r2SCAN+rVV10 gives monoclinic InSeS [P2₁/c] a density of 4.84 g cm⁻³, an energy above the lowest-energy combination of other phases of 94 meV/atom and an energy of cohesion of 3.33 eV atom⁻¹.